* Sb34Ge16S50 glass: r²SCAN (remark: a learned potential made the glass) static dielectric constant 16.6
* B57N38H5 glass (3.420 g/cm3): r²SCAN+rVV10 (remark: a learned potential made the glass) Young's modulus 721 GPa, mean coordination 4.28, mean bond length 1.571 Å, formation energy -0.450 eV/atom, pressure 46 GPa
* 57.1ZrO2–14.3Bi2O3–17.1PbO–11.4TiO2 glass (mol%): r²SCAN with HSE06's shift (remark: a learned potential made the glass) computed Tauc gap 3.47 eV, refractive index at 633 nm 2.315
* Si0.89Al0.11O1.097N0.565 glass: r²SCAN+rVV10 (remark: a learned potential made the glass) density 2.641 g/cm³, Young's modulus 129 GPa, mean coordination of the cations 4.01, mean bond length 1.688 Å, formation energy -2.23 eV/atom
* C65B25N10 glass (2.968 g/cm3): r²SCAN+rVV10 (remark: a learned potential made the glass) Young's modulus 532 GPa, mean coordination 3.65, mean bond length 1.537 Å, formation energy 0.296 eV/atom, pressure 14 GPa
* 52.1ZrO2–43.8HfO2–4.2La2O3 glass (mol%): r²SCAN+rVV10 (remark: a learned potential made the glass) density 7.221 g/cm³, Young's modulus 132 GPa, mean coordination of the cations 6.55, mean bond length 2.156 Å, formation energy -3.70 eV/atom
* 53ZrO2–47TiO2 glass (mol%): r²SCAN+rVV10 (remark: a learned potential made the glass) density 4.728 g/cm³, Young's modulus 130 GPa, mean coordination of the cations 6.11, mean bond length 2.054 Å, formation energy -3.48 eV/atom
* amorphous Si12Te49Se39: r²SCAN with HSE06's shift (remark: a learned potential made the glass; this method failed a lab check: Tauc gap, between like materials) computed Tauc gap 0.717 eV
* amorphous As21Ge15Te49Se15: r²SCAN with HSE06's shift (remark: a learned potential made the glass) refractive index at 1550 nm 3.770
* 57.4Al2O3–36.1SiO2–6.6Y2O3 glass (mol%): HSE (remark: a learned potential made the glass) computed gap with tail states 5.24 eV
* non-crystalline Fe80B15Zr5: r²SCAN (remark: a learned potential made the glass) density 7.368 g/cm³, mean coordination 12.2, mean bond length 2.529 Å, formation energy 0.0346 eV/atom
* amorphous Zn62In38 oxide: r²SCAN (remark: a learned potential made the glass) static dielectric constant 12.6
* Ge36S50Se14 glass: r²SCAN+rVV10 (remark: a learned potential made the glass) density 3.238 g/cm³, Young's modulus 21.4 GPa, mean coordination 2.69, mean bond length 2.274 Å, formation energy -0.267 eV/atom
* 85.7HfO2–11.4Ta2O5–2.9La2O3 glass (mol%): r²SCAN (remark: a learned potential made the glass) static dielectric constant 18.7
* amorphous Ge11S50Te39: r²SCAN with HSE06's shift (remark: a learned potential made the glass) refractive index at 1550 nm 3.553
* 68.4SiO2–19.1Al2O3–12.5P2O5 glass (mol%): r²SCAN+rVV10 (remark: a learned potential made the glass) density 2.404 g/cm³, Young's modulus 70.0 GPa, mean coordination of the cations 4.05, mean bond length 1.649 Å, formation energy -2.88 eV/atom